Calculated properties

compound & space group & method & remark & ΔEf [eV per atom] \\
\hline
SnGe5Se6 & P2/m, #10 & WC & doubtful: it includes the strain energy of another functional's geometry & -0.28 \\
ZrNi7 & P-6m2, #187 & PBEsol & - & -0.16 \\
KHCl2 & I4/mcm, #140 & rev-vdW-DF2 & - & -1.37 \\
K4Zn4As2BiSb & I4mm & PET-MAD-S 1.6 (machine-learned potential) & - & -0.49 \\
La2FeIr4Si3 & P-4m2, #115 & r²SCAN & not the ground state & -0.96 \\
TaPt & Pm-3m, #221 & r²SCAN & - & -0.31 \\
ScAgIn2 & Fm-3m & LDA & - & -0.27 \\
ScCu4Sb2 & P42/mnm, #136 & r²SCAN & - & -0.21 \\
Rh4Ir & R-3m, #166 & PBEsol & - & -0.01 \\
La2AgPtGa4Al8 & I4/mmm, #139 & AM05 & doubtful: it includes the strain energy of another functional's geometry & -0.51 \\
Cu2SiTe4 & I-42m, #121 & SOGGA & - & 0.01 \\
Co3NP & Cmcm & MACE-MPA-0 (machine-learned potential) & - & -0.13 \\
Sr3Bi2 & R-3c, #167 & LDA & doubtful: it includes the strain energy of another functional's geometry & -0.86 \\
Sr2LiAuO4 & P4/mmm & MS2 & doubtful: it includes the strain energy of another functional's geometry & -1.89 \\
HfTaZr2Ge2 & P4mm, #99 & LDA & - & -0.47 \\
Ru2NiGeSi2 & P4/mmm, #123 & optB86b-vdW & - & -0.36 \\